DFT results

Cu2HgSnTe4 (space group I-42m), Ca substituting for Cu, 1 in 8
functional: r²SCAN
substitutional energy: -2.18 eV

CuInTe2 (space group I-42d, No. 122), iron replacing indium (Fe_In), 1 in 8
functional: r²SCAN+rVV10
substitutional energy: 1.32 eV

ordered Cd0.25Zn0.75Se (space group P-4m2, No. 115), phosphorus replacing selenium (P_Se) (next to 4 Zn), 1 in 16
functional: LDA
remark: doubtful: it includes the strain energy of another functional's geometry
substitutional energy: 1.68 eV

FeB (space group Cmcm), Co substituting for Fe, 1 in 12
functional: PBEsol
substitutional energy: 0.15 eV

Hf5Zr3C8 (space group P3m1), V substituting for Zr (site 2 of 3), 1 in 9
functional: HSE06
remark: doubtful: it includes the strain energy of another functional's geometry
substitutional energy: 1.77 eV

ordered SnS1.2Se0.8 (space group Cm, No. 8), gallium replacing tin (Ga_Sn) (next to 6 S), 1 in 10
functional: rVV10
remark: doubtful: it relaxed to a cell whose proportions differ from the given one's by over 8%
substitutional energy: 0.53 eV

CdZn2SSe2 (space group I-4m2, No. 119), phosphorus replacing selenium (P_Se), 1 in 10
functional: r²SCAN
substitutional energy: 2.09 eV

wurtzstannite Cu2ZnSiSe4, indium replacing silicon (In_Si), 1 in 4
functional: HSE06
substitutional energy: 0.52 eV

BeCu2Br4 (space group I-42m), S substituting for Br, 1 in 20
functional: HSE06
remark: doubtful: it includes the strain energy of another functional's geometry
substitutional energy: 1.26 eV

Ta3B4 (space group Immm, No. 71), molybdenum replacing tantalum (Mo_Ta) (12-fold site), 1 in 15
functional: PBEsol
substitutional energy: 1.22 eV

Ta2GaC MAX phase, silicon replacing carbon (Si_C), 1 in 8
functional: r²SCAN+SOC
remark: doubtful: it includes the strain energy of another functional's geometry
substitutional energy: 4.07 eV

rocksalt BaO (space group Fm-3m, No. 225), silicon replacing oxygen (Si_O), 1 in 27
functional: PBEsol
substitutional energy: 8.20 eV

La2Rh4GaSn3 (space group C222, No. 21), lead replacing tin (Pb_Sn) (4-fold site), 1 in 9
functional: PBEsol
substitutional energy: 0.99 eV

Ag4Al7 (space group P1, No. 1), zinc replacing silver (Zn_Ag) (site 2 of 4), 1 in 12
functional: r²SCAN+SOC
remark: doubtful: it includes the strain energy of another functional's geometry
substitutional energy: -0.01 eV

L12 TaRh3, antimony replacing tantalum (Sb_Ta), 1 in 8
functional: TM
substitutional energy: 0.90 eV

NaAlPO4F (space group C2/c), As substituting for P, 1 in 4
functional: HSE06
remark: doubtful
substitutional energy: 3.99 eV

LuBiO4 (space group C2/c), S substituting for O (3-fold site), 1 in 16
functional: PBEsol
substitutional energy: 3.08 eV

Ti4Co3 (space group R-3, No. 148), hafnium replacing titanium (Hf_Ti) (next to 7 Co and 7 Ti), 1 in 16
functional: BEEF-vdW
remark: doubtful: it includes the strain energy of another functional's geometry
substitutional energy: 0.18 eV

Ru3IrNiAl5 (space group P4mm, No. 99), platinum replacing nickel (Pt_Ni), 1 in 4
functional: r²SCAN
substitutional energy: -0.95 eV

PtGaSi (space group F-43m, No. 216), antimony replacing silicon (Sb_Si), 1 in 8
functional: SevenNet-l3i5 (machine-learned potential)
substitutional energy: 0.27 eV

benitoite-type BaSi4O9, lead replacing silicon (Pb_Si) (4-fold site), 1 in 8
functional: r²SCAN+rVV10
substitutional energy: 7.76 eV

Sc4Sb3Se (space group Cmmm, No. 65), tin replacing antimony (Sn_Sb) (site 1 of 2), 1 in 12
functional: PET-MAD-S 1.6 (machine-learned potential)
substitutional energy: 1.07 eV

SnGe3Te4 (space group R3m), Al substituting for Ge, 1 in 12
functional: HSE06
substitutional energy: -0.07 eV

TiTa2 (space group I4/mmm, No. 139), tin replacing tantalum (Sn_Ta), 1 in 18
functional: PET-OMat-S (machine-learned potential)
substitutional energy: -0.98 eV

MgCd5Te6 (space group P-4m2, No. 115), chlorine replacing tellurium (Cl_Te) (site 1 of 3), 1 in 12
functional: HSE06
remark: doubtful: it includes the strain energy of another functional's geometry
substitutional energy: 0.87 eV

Cr2TiNbN4 (space group P1, No. 1), carbon replacing nitrogen (C_N) (site 5 of 8), 1 in 16
functional: HSE06
remark: doubtful: it includes the strain energy of another functional's geometry
substitutional energy: 1.70 eV

KAcCl4 (space group P4/mmm), Ba substituting for K, 1 in 4
functional: PET-OMat-S (machine-learned potential)
substitutional energy: -0.35 eV

BaZrAs2O8 (space group P-3), Ge substituting for As, 1 in 6
functional: optB86b-vdW
remark: doubtful: it includes the strain energy of another functional's geometry
substitutional energy: 0.76 eV

Ag3PS4 (space group Pmn21, No. 31), zirconium replacing silver (Zr_Ag) (site 1 of 2), 1 in 12
functional: LDA
remark: doubtful: it includes the strain energy of another functional's geometry
substitutional energy: -1.20 eV

ordered Hf0.5Ti0.5S1.25Se0.75 (space group Pm, No. 6), bismuth replacing selenium (Bi_Se) (site 1 of 3), 1 in 6
functional: rVV10
substitutional energy: 2.20 eV

CaV2O5 (space group Pmmn, No. 59), sulfur replacing oxygen (S_O) (next to 1 V), 1 in 20
functional: HSE06
remark: not the ground state
substitutional energy: 3.23 eV

Hf2CoAl8 (space group P4/mmm, No. 123), titanium replacing hafnium (Ti_Hf), 1 in 8
functional: r²SCAN
substitutional energy: 0.11 eV